Calculated properties

orthorhombic RuB$_{2}$, Si in dilute solid solution; r2SCAN; solution energy of Si relative to its pure element: 1.55 eV; Si dissolution enthalpy under solute-saturated conditions: 2.06 eV; relaxation volume of the Si solute: 8.0 Å^3; binding energy between a vacancy and a solute Si atom: 1.33 eV